Calculated properties

| compound | symmetry | method | spectral width of the hyperbolic regime [eV] | average interband ε₂ between 800 and 2500 nm |
|---|---|---|---|---|
| ScIr2Ga2 | #127 | r²SCAN | 0.00 | 31 |
| LaNiZnN | #129 | r²SCAN | 0.00 | 16 |
| Pt2Ag2Au3 | C2/m | r²SCAN | 0.00 | 32 |
| Mn2GaN | #12 | r²SCAN | 0.00 | 44 |